crystal & space group & case & theory & remark & result \\
\hline
Fe2SrBaO6 & No. 123 & - & vdW-DF & doubtful & spin polarisation near the Fermi level -24.55 % \\
Y3CoZn2 & P4/mmm & - & AM05 & - & spin polarisation near the Fermi level -11.46 %; largest atomic spin magnetic moment 0.584 μ_B \\
MoScCa2O6 & No. 12 & - & MS-PBEl & doubtful & spin polarisation near the Fermi level 99.52 %; largest atomic spin magnetic moment 0.821 μ_B \\
MnAgS2 & No. 194 & using the AgNiS2 cell parameters & r²SCAN & - & spin polarisation near the Fermi level 40.82 %; largest atomic spin magnetic moment 3.549 μ_B \\